Simulation summary

| formula | space group | method | max. atomic-sphere spin moment m$_s$ [μB] | average spin splitting in the highest 1 eV of occupied states [eV] | average spin splitting within 1 eV above the conduction band minimum [eV] | relative energy of the lowest-lying non-altermagnetic spin structure (lowest altermagnet taken as zero) [meV per magnetic atom] |
|---|---|---|---|---|---|---|
| CrGeMoO$_6$ | P4$_2$nm, tetragonal | r2SCAN+U | 2.39 | 0.046 | 0.039 | 2.6 |